{"formula": "NaSbSe2", "sg": "R-3m, #166", "xc": "HSEsol", "calculated energy band gap [eV]": 1.09, "observed": "NaSbSe2 (Fm-3m): band gap = 1.3 eV (298 K, approximate)"}
{"formula": "Cu6SbSn", "sg": "P-6m2", "xc": "LAK", "average DOS within approximately ±0.2 eV of the Fermi level [states/eV per atom]": 0.221}
{"formula": "Cs2Ca2H2Cl3F", "sg": "Cmme", "xc": "SevenNet-0+D3(BJ) (machine-learned potential)", "bulk modulus B_0 [GPa]": 30}
{"formula": "Hf2GeSiO8", "sg": "I-4", "case": "+1.5% biaxial strain in the (001) plane", "xc": "DFT (PBEsol)", "remark": "doubtful", "directional harmonic mean hole mass ⟨1/m_h*⟩⁻¹ [m0]": 2.837}
{"formula": "Cs2KRbS6", "sg": "Cm, #8", "xc": "r2SCAN meta-GGA", "formation enthalpy [eV atom⁻¹]": -0.99}
{"formula": "TaPt", "sg": "Pm-3m, #221", "xc": "HSE06 hybrid DFT", "V/N [Å^3/atom]": 16.7}
{"formula": "Zr6NiGa2", "sg": "P-62m, #189", "xc": "DFT (PBEsol)", "formation enthalpy [eV atom⁻¹]": -0.44}
{"formula": "SrCaMgPAs", "sg": "Cmc21, #36", "case": "+2.4% biaxial strain parallel to (100)", "xc": "GLLB-SC", "electron effective mass m* [m0]": 0.41}
{"formula": "ZrV2C2", "sg": "R-3m", "xc": "PBEsol+DMFT", "maximum dynamically screened moment of a d shell in the paramagnetic state [μ_B]": 0.122, "maximum instantaneous local moment of a d shell [μ_B]": 1.752, "mass enhancement m*/m": 1.187}
{"formula": "D03 Mn3Ga", "case": "at 4 GPa", "xc": "r2SCAN meta-GGA", "density ρ [g/cm³]": 7.674, "mean nearest-neighbour (NN) spacing [Å]": 2.545, "shortest interatomic distance involving Ga [Å]": 2.545, "observed": "Mn3Ga (tetragonal, I4/mmm) at ambient pressure: density = 7184 kg/m³ (300 K, from X-ray cell)"}
{"formula": "InTaNi2", "sg": "P4/mmm, #123", "case": "using the AlTaNi2 cell parameters", "xc": "DFT (PBEsol)", "stiffness matrix element C13 [GPa]": 283.5, "stiffness matrix element C33 [GPa]": 351.9, "stiffness matrix element C44 [GPa]": 153.8, "ν_H": 0.386}
{"formula": "NbMnAl", "sg": "P63/mmc, #194", "xc": "DFT-LDA", "remark": "without LO-TO splitting", "highest-frequency Γ mode without LO–TO splitting [cm⁻¹]": 357}
{"formula": "LaPt4Si", "sg": "Cmmm, #65", "xc": "AM05", "R at 589 nm [%]": 60.69, "index of refraction n for 589 nm light": 2.713, "extinction coefficient at 589 nm": 3.717, "index of refraction n for 193 nm light": 1.816, "extinction coefficient at 193 nm": 1.634}
{"formula": "MnFePt2Ni4", "sg": "Pmm2", "xc": "PET-OMat-S (machine-learned potential)", "formation enthalpy [eV atom⁻¹]": -0.19}
{"formula": "Ta2VSnSe8", "sg": "P3m1, #156", "case": "uniaxial [11-20] strain of -3%", "xc": "r2SCAN+rVV10", "V/N [Å^3/atom]": 22.8}
{"formula": "LiNbRhAl", "sg": "F-43m, #216", "xc": "MACE-MPA-0 (machine-learned potential)", "bulk modulus B_0 [GPa]": 164}
{"formula": "CSe2 (carbon diselenide)", "sg": "Cmce, #64", "case": "at 3 GPa", "xc": "HISS", "calculated energy band gap [eV]": 2.03}
{"formula": "SnGeS3", "case": "ultrathin sheet, +2% in-plane biaxial strain", "xc": "r2SCAN meta-GGA", "calculated energy band gap [eV]": 2.36}
{"formula": "YNbS4", "sg": "I41/a, #88", "xc": "r2SCAN meta-GGA", "formation enthalpy [eV atom⁻¹]": -1.48}
{"formula": "Y2Zn2Tl", "sg": "P4/mbm, #127", "xc": "r2SCAN meta-GGA", "stiffness matrix element C44 [GPa]": 54.00, "ν_H": 0.277, "longitudinal wave speed c_L in a polycrystal [km s⁻¹]": 3.929, "transverse sound velocity v_t of the polycrystalline aggregate [km s⁻¹]": 2.183, "Debye temperature from elastic constants [K]": 255.1}
{"formula": "La2MnO4", "sg": "Fmmm, #69", "xc": "r2SCAN meta-GGA", "formation enthalpy [eV atom⁻¹]": -3.16}
{"formula": "Ag2PbSiO4", "sg": "I-4, #82", "case": "at 12 GPa", "xc": "r2SCAN meta-GGA", "V/N [Å^3/atom]": 13.0}
{"formula": "Ce2Ir3PdSi4", "sg": "P-4m2, #115", "case": "at 2.5 GPa", "xc": "HSE12", "average DOS within approximately ±0.2 eV of the Fermi level [states/eV per atom]": 0.384, "spin polarization near E_F [%]": 6.39, "largest atomic spin magnetic moment [μ_B]": 0.958}
{"formula": "TiMnSb", "sg": "P4/nmm", "xc": "HSE06 hybrid DFT", "calculated energy band gap [eV]": 0.00}